First-principles data

Task: estimate the PBEsol+D3(BJ) result for BaBiHgNa (F-43m) (remark: doubtful).
Answer: hole mass (harmonic mean over directions) 0.212 m_e

Q: What does PBEsol+DMFT give for the CoMnRuSi (110) surface (F-43m) (t_film = 6.1 Å)?
A: The largest lasting moment of a d shell in the paramagnet is 3.635 μB and the largest instantaneous moment of a d shell is 3.781 μB.

Task: estimate the LDA result for the (11-20) surface of MgTiN2 (R-3m) (4.5 Å film) (remark: doubtful: it includes the strain energy of another functional's geometry).
Answer: surface energy 3.17 J/m²

Task: estimate the r2SCAN+D3(BJ) result for ordered Hf0.5Zr0.5Se1.5Te0.5 (C2/m).
Answer: lattice constant a 12.91 Å, lattice constant b 7.646 Å and lattice constant c 9.091 Å

Q: What does HSE06 give for the Br5Na3Tl2 (100) surface (C2/m) (t_film = 12.6 Å)?
A: The ionization potential is 6.87 eV.

Task: estimate the vdW-DF-cx result for the Br4I2K2Te (001) surface (C2/m) (t_film = 19.3 Å).
Answer: electron affinity 3.91 eV

Task: estimate the HSE06 result for the (11-20) surface of NaYTl2Cl6 (R-3) (11.3 Å film).
Answer: calculated smallest direct gap 4.804 eV

Q: What does HSE06 give for Al10CoNi3Ti2 (Amm2)?
A: The calculated band gap is 0.00 eV.

Q: What does HISS give for ordered W0.5Mo0.5GeSi (Amm2)?
A: The calculated band gap is 0.00 eV.

Task: estimate the mBEEF result for a free-standing 2D crystal of SSe5Sn2Zr (Cm) (layer count 2) (remark: doubtful).
Answer: ionization potential 6.48 eV

Task: estimate the LDA result for IrRh2Ni2Al5 (R3m).
Answer: density of states within about 0.4 eV of the Fermi level 0.400 states/eV per atom

Q: What does r²SCAN give for the cubic AlPt3 (311) surface (t_film = 7.0 Å)?
A: The mean distance to the nearest neighbour is 2.490 Å, the distance between the film's outermost nuclei is 5.529 Å and the shortest distance between two atoms is 2.420 Å.

Task: estimate the r²SCAN result for a Mo-for-Ti substitution (MoTi) (14-fold site) in BSb2Ti6 (P-62m) (site fraction 1/18).
Answer: lattice constant a 7.008 Å, lattice constant c 3.522 Å, mean distance from the doped site to its 2 nearest neighbours 2.369 Å and change in volume per atom -0.294 %

Q: What does PET-OMAD-S (machine-learned potential) give for the Ga3Y (111) surface (Pm-3m) (t_film = 7.3 Å)?
A: The surface energy is 0.99 J/m².

Task: estimate the HISS+SOC result for the Cl6Fr2Ni (110) surface (Fm-3m) (t_film = 14.5 Å).
Answer: calculated band gap 2.48 eV

Task: estimate the optB88-vdW result for a Sn-for-Ga substitution (SnGa) in AgCd2GaTe4 (I-42m) (site fraction 1/4) (remark: doubtful: it includes the strain energy of another functional's geometry).
Answer: substitution energy 0.86 eV